Calculated properties

crystal  symmetry  functional  electron effective mass m* [m₀]
RbNbAs₂O₈  C2/m, #12  r2SCAN  1.20
CaIrF5  C2/c  r2SCAN  1.70
Sr2InAlSe5  Cmc21  r²SCAN+rVV10  0.32
VOF₂ (vanadium(IV) oxyfluoride)  P1, #1  r²SCAN+U  1.90
Ra3Am2O5Te  Pmmm  r2SCAN  4.80
K₈Br₅Cl₃  R3̄m, #166  r²SCAN+rVV10  0.41
Ti3O5F  P-1  r²SCAN+U  2.90
AuFr  Pm3̄m, #221  r2SCAN  0.22
MoOSeCl7  P-1  r²SCAN+U+rVV10  13.00
MnSrOSe  P2₁/m, #11  r2SCAN  0.35
CsVMo2O8  P-3m1  r²SCAN+U  15.00
UAg₂Cs₂Te₄  C2/m, #12  r²SCAN+rVV10  3.10